Within r2SCAN meta-GGA, hexagonal ZrBi [P6_3/mmc] is found to have a density of states within about 0.2 eV of the Fermi level of 0.500 states/eV per atom.